Calculated properties

| Compound | Symmetry | Method | Remark | Result |
|---|---|---|---|---|
| ordered CaSi₀.₅Ge₀.₅O₃ | #225 | GGA-PBEsol | - | hole eff. mass (directional harmonic avg.) 0.881 m_e; G_Hill 141.8 GPa; polycrystalline Young's modulus (Hill) 347.5 GPa; elastic modulus C11 359.8 GPa; elastic modulus C12 136.6 GPa |
| LaY2O4I | P4/mmm | r²SCAN | doubtful | hole eff. mass (directional harmonic avg.) 1.544 m_e |